Simulation summary

Formula	Symmetry	System	Functional	Remark	Result
amorphous InGaZnO4 of low density (5.24 g/cm³)	-	O atom (bonded to 3 Ga; to 3 Ga and 1 Zn without the defect; 1.67 Å from the defect) at interstitial H (charge -1; as a hydroxyl; nearest metals In at 2.6 Å, In at 2.6 Å, Ga at 2.7 Å, Ga at 2.8 Å and In at 2.8 Å)	DFT-r2SCAN	such values missed their lab check; a learned potential made the glass; metals trap two of the electrons, and in HSE06 such forms are almost never as stable as charge +1	quadrupole coupling C_Q of ¹⁷O -3.07 MHz; field-gradient asymmetry η 0.86
gaseous CHClBr	-	name: bromochloromethyl radical	binary-encounter-Bethe (BEB) theory on Hartree-Fock orbitals with an ωB97M-V threshold	not checked against measurements	peak total electron-impact ionization cross section 9.16 Å²; electron energy at the peak of the ionization cross section 68 eV
lanthanum-doped wurtzite GaN (4.17% of cation sites)	-	zero stress, one Ga₄₆La₂N₄₈ special quasirandom structure (SQS)	r2SCAN+rVV10	not checked against measurements	static permittivity perpendicular to c (at fixed strain) 10.35; static permittivity along c (at fixed strain) 11.45
atomic Br adsorbed on fluorinated α-Al2O3(0001), with 15.3 bridging F per nm²	-	coverage 0.73 per nm²	r2SCAN+rVV10	-	net Bader charge on the adsorbate 0.01 e; vacuum level shift on adsorption 0.04 eV; magnitude of the adsorbate's Hirshfeld spin moment 0.96 μB
antipolar orthorhombic Pbca HfO₂ with a calcium cation fraction of 6.25% and a compensating oxygen-vacancy concentration of 3.12% of O sites	-	zero stress, one Hf₃₀Ca₂O₆₂ special quasirandom structure (SQS)	r2SCAN+rVV10	not checked against measurements	energy relative to the polar Pca21 phase -20.6 meV per formula unit
an antiparallel bilayer of InSe with its upper layer shifted 1/6 of the cell's long diagonal from AbbA AccA stacking	-	sites lettered from the bottom, anions in capitals, AbbA BaaB is at 1/3	r2SCAN+rVV10	not checked against measurements	energy relative to AbbA BaaB stacking 53.54 meV per unit cell; interlayer spacing between the facing atomic planes 3.559 Å
amorphous SiO₂ slab terminated with OH at an areal density of 4.1 nm⁻²	-	etch step (*O)3SiF + NH3(g) → (*O)2SiF(NH2) + *OH (NH3 breaking the Si-O back bond), 1.45 nm² slab cell, reaction at the Si with starting bonds of 1.58 Å to F and 1.60, 1.61 and 1.63 Å to O, of which the 1.61 Å one is cleaved	r2SCAN+rVV10	one patch of a glass that a learned potential made; one site of one small amorphous model; the reference surface relaxed to a lower form; the surface is metastable, as it has a lower form	zero-point correction to the activation barrier (from the adsorbed state) 0.01 eV; zero-point correction to the transition-state energy (relative to the separated reactants) 0.12 eV; zero-point correction to the adsorption energy before reaction 0.1 eV; zero-point correction to the reaction energy (from the separated reactants to the product) 0.08 eV
a-HfO₂ slab with 6.7 surface OH per nm²	-	reaction [C4H9S]* + Hf(NEtMe)4 → NEtMe* + [C4H9S]Hf(NEtMe)3 (Hf(NEtMe)4 = tetrakis(ethylmethylamido)hafnium) at a full inhibitor layer of butanethiol (bound by BuSH + OH* → C4H9S* + H2O; 3.3 per nm²), less one molecule per cell,, 1.19 nm² periodic slab model	r2SCAN+rVV10	an unconfirmed saddle; one patch of a glass that a learned potential made	Bader charge of the reacting S atom at the transition state -0.71 e; Bader charge of the reacting N atom at the transition state -1.25 e
SiH2I2 adsorbed on TiN(111), with a full layer of NH in the places of the next N	-	coverage 1.08 per nm², reacted: split into SiH2 (on N) and 2 × I (unbound), 2 I-Si bonds opened	r2SCAN+rVV10	not checked against measurements; an idealized termination; other products may be lower	reactive adsorption energy from the gas (negative if exothermic) -0.99 eV
TiBr(a) → Ti(a) + Br(a) on the Si-terminated (111) face of the C54 polymorph of TiSi₂	-	-	optB88-vdW//rev-vdW-DF2	this method puts whole depositions too far uphill	reaction energy (each species adsorbed separately) 1.09 eV
clean Si(111)-2×2 with adatoms	-	band of the wag of SiH2 bonded to C and Si (mixed with the rock of CH3 bonded to Si; Si-C stretch of CH3 bonded to Si; one mode per cell) at the reacting site after the step SiH3CH3(g) → SiH2CH3* + H* (at an adatom and the nearest rest atom (bare Si and bare Si)), slab model with a cell area of 1.5 nm²	r2SCAN+rVV10	not checked against measurements; this method's intensities are noisy on Si and Ge, and weak ones by twofold or more; the product may have lower forms	infrared intensity (per cell, field normal to the surface) 3.5 km/mol
nickel	Fm3̄m	Cd solute atom at the (100) surface, Cd adatom at the step of unreconstructed vicinal (9 1̄ 1), 11.0 Å wide terraces, one Cd every 7.3 Å along the [011] step direction	DFT-PBEsol	converged only to about 0.04 eV	change in the work function from the clean surface's -0.31 eV
direct dissociation of CN* to adsorbed C and adsorbed N over Ru(101̄5)	-	-	harmonic transition-state theory on RPBE//rev-vdW-DF2	-	log10 of the forward rate constant in s⁻¹ (200 °C) -1.7; log10 of the forward rate constant in s⁻¹ (300 °C) 0.9; log10 of the forward rate constant in s⁻¹ (400 °C) 2.7; log10 of the backward rate constant in s⁻¹ (300 °C, per site at unit coverages) 0.7
the first transition state in the aqueous cleavage of the Si-N bond of Si(NHSiH3)2(NH2)-NHSiH3 (a cluster model of silicon nitride) by HF	-	3 further explicit waters, etchant at 1 mol/L, associative path; at this point: Si-F forms	ωB97M-V/SMD//B3LYP-D4	-	Si-N Wiberg bond order (bond to the leaving group) 0.82; intrinsic atomic orbital charge on the central Si 1.75 e; intrinsic atomic orbital charge on the leaving N -1.16 e; Si-F Wiberg bond order (forming bond) 0.16
gaseous Ru(NHSi(NH2)3)Cp	-	-	ωB97X-D3(BJ)	-	dipole moment 2.28 D
O interstitial near the amorphous Al₂O₃/amorphous InGaZnO₄ interface	-	distance to interface 1 = 1.5 Å, in a-InGaZnO₄, CN(O) = 1 at q = +2, CN(Al) = 1 and CN(Ga) = 1 at q = -2, EF - E_VBM(a-InGaZnO₄) = 0, μ referenced to O₂ molecules	DFT-r2SCAN	one site in one model; not checked against measurements	formation energy (charge +2) 0.36 eV; formation energy (charge 0) 1.29 eV